With r²SCAN+rVV10, we obtain for CeNI [P4/nmm] an energy of formation of -1.79 eV per atom.